DFT results

We ran r²SCAN+rVV10 on the ligand transfer F* + BCl3 → Cl* + BFCl2, which hands Cl to a top Ga atom (originally bonded to 3 F and 2 O) on fluorinated β-Ga2O3(010), with 11.6 F per nm² (1.37 nm² cell) (remark: the ligand ends on another atom; the surface is metastable, as it has a lower form) and found that its Cl-Ga distance in the product between the atoms that were meant to bond is 3.57 Å.